{"compound": "SiMe4 adsorbed on Ru(0001), with a quarter layer of O in hcp hollows (2×2)", "system": "not dissociated, surface concentration 0.99E14 cm-2", "method": "r²SCAN+rVV10", "shortest H(adsorbate)-Ru(surface) bond length [angstrom]": 2.00, "largest adsorption-induced change in C-H bond length [angstrom]": 0.030, "largest adsorption-induced change in Si-C bond length [angstrom]": 0.026}
{"compound": "cubic Ir", "space_group": "Fm-3m", "system": "freestanding 0.68-nm-thick (110)-oriented thin film, 5 monolayers, 300 K, transport along [1-10]", "method": "r²SCAN", "remark": "not checked against measurements; magnetic here, unlike the bulk, perhaps spuriously; functionals differ widely on its moments", "width-normalized ballistic conductance at ΔEF = -0.2 eV [G₀/nm]": 13.1, "width-normalized ballistic conductance at ΔEF = -0.1 eV [G₀/nm]": 12.6, "width-normalized ballistic conductance at ΔEF = +0.1 eV [G₀/nm]": 14.7, "width-normalized ballistic conductance at ΔEF = +0.2 eV [G₀/nm]": 15.7}
{"compound": "rock salt Al0.67Sc0.33N with Y on 2.08% of the cation sites", "system": "stress-free, one quasi-random Al31Sc16YN48 cell", "method": "HSE06 on r²SCAN+rVV10 geometries", "remark": "not checked against measurements", "ΔE_VBM with respect to the wurtzite phase (aligned at anion sites) [eV]": 1.19, "CBM offset from the wurtzite phase with alignment at the anions [eV]": -1.05}
{"compound": "amorphous indium gallium zinc oxide with an atomic ratio of In:Ga:Zn = 1:4:1", "system": "In atom (neighbours O at 2.15, 2.16, 2.17, 2.23, 2.26 and 2.34 Å; nearest metal Ga at 3.10 Å; 4.9 Å from the defect) at an O vacancy holding one H (charge 0; as H on metal; the missing O was bonded to 2 Ga and 1 Zn; nearest metals Ga at 1.7 Å, Ga at 2.0 Å, Zn at 2.2 Å, Ga at 3.3 Å and Ga at 3.3 Å)", "method": "HSE06 on r²SCAN geometries", "remark": "not checked against measurements; a learned potential made the glass; it may ionize in a larger cell; this method's Ga and In couplings were 30 to 70% too small in two measured radicals; the isotropic part lacks core polarization; this form is never the stable one in HSE06", "A_iso(¹¹⁵In) [MHz]": 259, "A_min(¹¹⁵In) (hyperfine principal value of smallest magnitude) [MHz]": 256, "second-strongest principal hyperfine coupling to the indium-115 nucleus [MHz]": 257, "largest-magnitude principal value of the ¹¹⁵In hyperfine tensor [MHz]": 266}
{"compound": "amorphous In-Ga-Zn oxide (In:Ga:Zn = 1:3:6)", "system": "Zn atom (bonded to 4 O; 3.72 Å from the defect) at an O vacancy holding one H (charge -1; as H on metal; the missing O was bonded to 2 Ga and 2 Zn; nearest metals Ga at 1.8 Å, Ga at 2.2 Å, Zn at 2.4 Å, Zn at 2.6 Å and Zn at 2.9 Å)", "method": "r²SCAN", "remark": "such values missed their lab check; a learned potential made the glass; metals trap two of the electrons, and in HSE06 such forms are almost never as stable as charge +1", "C_Q(⁶⁷Zn) [MHz]": 18.5, "asymmetry parameter η of the electric field gradient tensor": 0.74}
{"compound": "gaseous GeMe(OH)2", "system": "name: dihydroxo(methyl)germanium", "method": "ωB97X-D3(BJ)", "lowest net Hirshfeld spin on a coordinated OH group": 0.09, "highest net Hirshfeld spin carried by any one hydroxo (OH) group": 0.11}
{"compound": "α-Al2O3", "system": "Al-site Hf", "method": "r²SCAN with HSE06 band edges", "remark": "this method missed its lab check on levels", "ZPL energy for hole capture by the 0 charge state [eV]": 6.87, "reorganization energy for hole capture by the q = 0 defect [eV]": 1.16, "mean phonon energy ħω for hole capture at q = 0 [meV]": 89, "Huang–Rhys factor S (lower bound, hole capture, q = 0)": 13.1, "ΔEb (classical, nonradiative hole capture, q = 0) [eV]": 6.99, "emission bandwidth at 300 K for hole capture by a center of charge 0 [eV]": 0.78}
{"compound": "gaseous MoO2(acac)", "system": "name: (acetylacetonato)dioxomolybdenum", "method": "ωB97M-V//ωB97X-D3(BJ)", "energy of the optimised cation relative to the vertically ionised molecule [eV]": -0.55}
{"compound": "an interstitial O2 molecule in amorphous InGaZnO4 (cooled at 270 K/ps)", "system": "at a site beside a void where it rests at charge 0 as a triplet O2 molecule, with O bonded to no metal, and O bonded to no metal", "method": "HSE06 (relaxed in HSE06)", "remark": "a learned potential made the glass; not checked against measurements, and a related check on crystals missed; one site in one model; includes a lasting rearrangement of the glass", "Ec − ε(-/0) [eV]": 0.64}
{"compound": "Mo(110) surface with a 1/2 ML (2×1) oxygen overlayer in threefold sites", "system": "surface Mo atom (bonded to O and 10 Mo, and to O of the adsorbate; 1.1 Å below the adsorbate-free surface's top heavy atom) beside intact adsorbed EtCOOH, coverage = 0.89/nm2", "method": "r²SCAN on r²SCAN+rVV10 geometries", "ground-state Bader charge of Mo [e]": 0.52, "Mo Bader charge (core-hole state, incl. hole charge) [e]": 0.09}
{"compound": "Al(CH3CH(CH3)O)(CH3)2(ad) → Al(CH3)2(ad) + CH3CH(CH3)O(ad) on γ-TiAl(110) (Al termination)", "method": "rev-vdW-DF2", "Al–O distance in the transition state, breaking bond [angstrom]": 3.20, "imaginary frequency of the transition state (magnitude, rigid slab) [1/cm]": 100, "transition-state net Bader charge of the adsorbate [e]": -1.50, "ZPE correction to Ea,fwd [eV]": -0.04}
{"compound": "cubic Ni", "space_group": "Fm-3m", "system": "He–vacancy complex, FM order, CN(He–Ni) = 12", "method": "RPBE", "remark": "rough, from a coarse k-mesh", "defect relaxation volume [Å^3]": 0.7}
{"compound": "gas-phase ion-pair formation e⁻ + [Al(NMe2)3]2 → Al(NMe2)3⁺ + Al(NMe2)3⁻ + e⁻", "method": "ωB97M-V//ωB97X-D3(BJ)", "remark": "not checked against measurements", "thermodynamic threshold energy at 0 K [eV]": 9.95}
{"compound": "CSZr2 MAX phase", "space_group": "P6_3/mmc", "system": "at the r2SCAN equilibrium geometry", "method": "HSE06 + Boltzmann transport with a constant mean free path", "remark": "the same calculation in r2SCAN missed its lab check; so anisotropic that a polycrystal's value can lie far from the mean", "ordinary RH (B ∥ a, B → 0, 295 K) [×10⁻¹⁰ m³/C]": -22.2, "ordinary Hall resistivity per unit field ρH/B at 295 K for weak B along c (negative for electron-like conduction) [×10⁻¹⁰ m³/C]": -9.03, "directionally averaged low-field Hall coefficient R0 at T = 295 K [×10⁻¹⁰ m³/C]": -17.8}
{"compound": "single Cl-for-O substitution in an amorphous oxide with cation composition In:Ga:Zn = 4:1:1", "system": "O site coordinated by one Ga (2.00 Å), one Zn (2.07 Å) and two In (2.27, 2.30 Å) in the pristine host", "method": "r²SCAN", "remark": "a learned potential made the glass; not checked against measurements; one site in one model; includes a lasting rearrangement of the glass", "O vacancy filling energy relative to ½Cl2 (q = +2 empty, q = +1 filled, EF at the CBM, negative if exothermic) [eV]": -1.02}
{"compound": "bare Si(100) p(2×2) surface with tilted dimers", "system": "C atom (bonded to 2 H and C, and to Si of the surface; one of 2 alike) of intact adsorbed C2H4, coverage = 0.85/nm2", "method": "r²SCAN+rVV10", "bond distance R(C–H) [angstrom]": 1.09, "length of the C–C bond [angstrom]": 1.56, "d(C–Si_surf) [angstrom]": 1.94, "height above the topmost non-hydrogen atom of the adsorbate-free surface [angstrom]": 1.5}